DFT results

Task: estimate the r²SCAN+rVV10 result for monoclinic Zn2In2Se5 in C2.
Answer: calculated minimum direct band gap 1.42 eV

Task: estimate the HSE06 hybrid DFT result for tetragonal dicalcium silicide in P4/n.
Answer: calculated minimum direct band gap 1.01 eV
Experimentally, Ca2Si (Pnma) has a band gap of 0.9 eV (298 K).

Task: estimate the r²SCAN+U result for Li4FeRh5O11 in P63/mmc.
Answer: calculated minimum direct band gap 0.91 eV

Task: estimate the PBE0 result for α-thorium silicate.
Answer: calculated minimum direct band gap 7.85 eV, calculated electronic band gap Eg with SOC included 7.73 eV, density 6.69 g/cc and signed distance to the hull of all other phases (positive above) -17 meV/atom
Experimentally, it has a density of 6.696 g/cm³ (thorite, zircon type, from X-ray cell).

Q: What does r2SCAN meta-GGA give for orthorhombic rubidium metaphosphate in Cmcm?
A: The calculated minimum direct band gap is 4.59 eV.

Q: What does r2SCAN meta-GGA give for triclinic Sr2MgAlN3 in P-1?
A: The calculated minimum direct band gap is 2.47 eV.

Task: estimate the HSE06 hybrid DFT result for tetragonal silicon ditelluride in I-42d.
Answer: calculated minimum direct band gap 2.22 eV

Task: estimate the HSE06 hybrid DFT result for rhombohedral ScBe4C2N in R3m.
Answer: calculated minimum direct band gap 2.70 eV